the lanthanum iridium arsenide LaIrAs (I4_1md) (-4.5% uniaxial strain parallel to [100]) was studied in r2SCAN, where its computed Eg equals 0.00 eV. In experiments on unstrained LaIrAs (I41md), the band gap is 0 eV (a metal, no gap).
VTeS (P2/m) (nonmagnetic calculation) was studied in r²SCAN+D3(BJ), where its computed Eg equals 0.00 eV.
Within BLYP, InBi intermetallic (P4/mmm) is found to have a computed Eg of 0.00 eV.
Within HSE06+D3, LiAsO2 (P21/m) is found to have a computed Eg of 3.89 eV.
Within HSE06, Sb8O8Te3S (P4/mmm) is found to have a computed Eg of 0.00 eV.
Within PBE0@PBE, In6WO12 (R-3) (+1.8% shear strain between [1-100] and [0001]) is found to have a computed Eg of 4.31 eV.
Within HISS, the hafnium nitride HfN (P6_3/mmc) (-2.25% uniaxial strain parallel to [0001]) is found to have a computed Eg of 0.00 eV. In experiments on unstrained HfN (Fm-3m), the band gap is 0 eV (a metal, no gap).
InAl3PAs3 (Pmm2) was studied in PBEsol, where its computed Eg equals 1.17 eV.
BaVF6 (R-3m) was studied in HSE06, where its computed Eg equals 3.24 eV.
Mn2NiO8 (P-3) (spins 120° spiral) was studied in rev-vdW-DF2, where its computed Eg equals 0.40 eV.
Within HSE06+D3(BJ), C8H16N2O8S2 (P-1) is found to have a computed Eg of 4.76 eV.
Within HSE06, ZrNbGaC (P-6m2) (P-6m2 order with 33% unlike pairs) is found to have a computed Eg of 0.00 eV.
C11H7N (P2_1) was studied in N12-SX, where its computed Eg equals 3.49 eV.
the lanthanum hydride LaH3 (P6_3/mmc) was studied in WC, where its computed Eg equals 0.35 eV. When LaH3 (Fm-3m) is measured, the optical gap is 1.87 eV.
ZrSeS (P-4m2) (+1% uniaxial strain parallel to [100]) was studied in SCAN0, where its computed Eg equals 1.57 eV. In the lab, ZrSeS (P-3m1) shows a band gap of 1.46 eV (single crystal, n-type, approximate).
Hf5Te4 (I4/m) was studied in r2SCAN, where its computed Eg equals 0.00 eV.
Within HSE06, tialite (Al2TiO5) (biaxially strained by +2.4% in the (001) plane, cell otherwise fixed) is found to have a computed Eg of 4.60 eV.
Within mBEEF, Al5Ga3P4As4 (P1) (-4.5% uniaxial strain along [100], other dimensions held) is found to have a computed Eg of 0.00 eV.
Within DD-RSH-CAM, C4H15B11Br6Si (P-1) is found to have a computed Eg of 6.71 eV.
HfZrIr2Co2Pb2 (P-4m2) was studied in LDA (VWN), where its computed Eg equals 0.00 eV.
In2O2ClBr (Pmm2) (lattice fixed to that of Tl2O2ClBr) was studied in DD-PBE0, where its computed Eg equals 4.15 eV.
Within HSE06+D3(BJ), BiSb3S3 (R-3m) (biaxially strained by +2% in the (0001) plane, cell otherwise fixed) is found to have a computed Eg of 0.00 eV.
the chromium molybdenum arsenide CrMoAs2 (Pmc2_1) (under an applied pressure of 4 GPa) was studied in HSE12s, where its computed Eg equals 0.00 eV.
Ta5V2 intermetallic (R-3m) was studied in HSE06, where its computed Eg equals 0.00 eV.